Calculated properties

dissociative ionization of gaseous SnH by electron impact to give Sn + H⁺ + 2 e⁻ | r²SCAN-D4//ωB97X-D3(BJ) (remark: not checked against measurements; an atom's spin-orbit lowering may be too small) | reaction threshold energy from thermochemistry at 0 K: 16.14 eV
gas-phase dissociative attachment (e + C2F5I → CF3⁻ + CF2I), parent molecule: pentafluoroiodoethane | r²SCAN-D4//ωB97X-D3(BJ) (remark: not checked against measurements) | reaction threshold energy from thermochemistry at 0 K: 1.99 eV